DFT results

With r2SCAN, we obtain for the (100) surface plane of RhPd2Cu5 [No. 139] (5.7 Å film) a surface energy of 1.79 J/m^2.

With SevenNet-l3i5 (machine-learned potential), we obtain for the (110) surface plane of YAlO3 [No. 26] (11.8 Å film) a surface energy of 1.32 J/m^2.

Calculations on the (110) surface plane of Ni4Zn [No. 87] (7.8 Å film) with PBEsol yield a surface energy of 2.81 J/m^2.

Calculations on the (100) surface plane of TiIr2Ga [No. 139] (8.1 Å film) with PBEsol yield a surface energy of 2.68 J/m^2.

With r2SCAN, we obtain for the (010) surface plane of LaCuO3 [No. 57] (19.0 Å film) a surface energy of 1.05 J/m^2.

With EAM (force field), we obtain for the (010) surface of AgAl3 [Pmmn] (6.0 Å film) a surface energy of 0.95 J/m^2.

With PET-MAD-S 1.6+D3(BJ) (machine-learned potential), we obtain for the (11-20) surface plane of Li2BaCaP2 [No. 164] (6.6 Å film) a surface energy of 1.00 J/m^2.

Calculations on the (0001) surface plane of Ti2Pd2Sn [No. 166] (4.7 Å film) with PBEsol yield a surface energy of 1.81 J/m^2.